Al1 Ga2 O6 Ti1 in #146 | RPBE (remark: doubtful: it includes the strain energy of another functional's geometry) | alloy formation enthalpy from the R3 parent compounds AlGa3O6 and Ti3AlO6 46.93 meV/atom